Calculated properties

Task: estimate the r2SCAN+rVV10 result for CsSeS in C2/c.
Answer: density 3.71 g/cm^3, E_compound − E_competing phases 62 meV per atom and energy of cohesion 3.00 eV/atom

Q: What does DFT (r2SCAN) give for tetragonal TlS in I4/mcm?
A: The density is 7.34 g/cm^3, the E_compound − E_competing phases is 11 meV per atom and the energy of cohesion is 2.84 eV/atom.
As measured, it has a density of 7.62 g/cm³ (tetragonal).

Task: estimate the r2SCAN+rVV10 result for Rb4BaSb2 in R-3m.
Answer: density 3.87 g/cm^3, E_compound − E_competing phases 105 meV per atom and energy of cohesion 2.22 eV/atom

Q: What does r2SCAN+rVV10 give for In5Se5Br3 in P3m1?
A: The density is 5.26 g/cm^3, the E_compound − E_competing phases is 27 meV per atom and the energy of cohesion is 3.16 eV/atom.

Q: What does r2SCAN+D4 give for CuI in P3m1?
A: The density is 5.96 g/cm^3 and the E_compound − E_competing phases is 18 meV per atom.
In experiments on CuI (marshite, F-43m), the density is 5.6 g/cm³ (given as specific gravity).

Task: estimate the r2SCAN+rVV10 result for chalcopyrite MgSiN2 in I-42d.
Answer: density 3.17 g/cm^3, E_compound − E_competing phases 32 meV per atom and energy of cohesion 5.45 eV/atom
In experiments on MgSiN2 (Pna21), the density is 3140 kg/m³ (ceramic, 300 K).

Q: What does DFT (r2SCAN) give for SrAg2ZrF8 in I422?
A: The density is 5.11 g/cm^3 and the energy of cohesion is 4.82 eV/atom.

Q: What does rev-vdW-DF2 give for TlF in Fm-3m?
A: The density is 8.44 g/cm^3.
Experimentally, TlF (α) has a density of 8.36 g/cm³.